Computed values

1. O vacancy with 2 Al substituting for 2 neighboring Hf near the a-HfO$_2$/a-In$_2$O$_3$ interface, 1.0 Å into the a-HfO$_2$ from interface 1: HSE (remark: one site in one model; a lower structure may be missing; a hybrid's energy for a metal is a doubtful reference; not checked against measurements) passivation reaction energy (negative if exothermic) exchanging atoms with fcc Al and hcp Hf (Fermi level at mid-gap of amorphous In2O3) 6.60 eV